First-principles data

Crystal	Symmetry	System	Method	Remark	Energy of formation [eV]
vacancy-ordered double perovskite Rb2SnBr6	Fm-3m, No. 225	Br(i)^×, pure-element reservoirs, 36-atom supercell	PET-OMat-S (machine-learned potential)	doubtful: the cell's symmetry or starting geometry may have kept it from a lower structure	1.37